Calculated properties

| compound | system | theory | Ge–N(leaving group) Wiberg bond index | intrinsic atomic orbital (IAO) charge on the Ge center [e] | intrinsic atomic orbital (IAO) charge of the departing nitrogen [e] |
|---|---|---|---|---|---|
| first transition state in the aqueous cleavage of the Ge-N bond of GeF3-NHGe(OH)3 (a cluster model of the oxidised surface of a nitride of Ge) by F⁻ | 3 further explicit waters, etchant at 1 mol/L, associative path; at this point: Ge-F forms | ωB97M-V/SMD//B3LYP-D4 | 0.94 | 1.92 | -1.10 |